First-principles data

Task: estimate the MACE-MPA-0 (machine-learned potential) result for Mg3Zn3S5Se (P1).
Answer: bulk modulus 60 GPa

Q: What does HSE06 give for a neutral hafnium antisite on the tin site (site 1 of 2) in tetragonal ordered Hf0.5Zr0.5SnS4 (I-4m2) (24-atom cell)?
A: The theoretical widest gap near the Fermi level is 2.336 eV and the theoretical gap between filled and empty levels is 2.336 eV.